Computed values

3C-SiC [F-43m], Au on Si's site, in its lowest form at each charge / hybrid DFT (HSE06) (remark: the spin is unsure; not checked against measurements) / formation enthalpy change ΔH_f of the defect (q = +1, E_F = E_VBM) at -1.5% hydrostatic volumetric strain: 175 meV / formation enthalpy change ΔH_f of the defect (q = +1, E_F = E_VBM) at +1.5% hydrostatic volumetric strain: -170 meV / ΔE_f at -2% biaxial strain in the (001) plane, lowest-energy defect orientation, q = +1, E_F = E_VBM: 305 meV / ΔE_f at +2% biaxial strain in the (001) plane, lowest-energy defect orientation, q = +1, E_F = E_VBM: -296 meV / ΔE_form (-1% strain, uniaxial stress ∥ [110], q = +1, E_F at VBM, most stable orientation): 94 meV / ΔE_form (+1% strain, uniaxial stress ∥ [110], q = +1, E_F at VBM, most stable orientation): -75 meV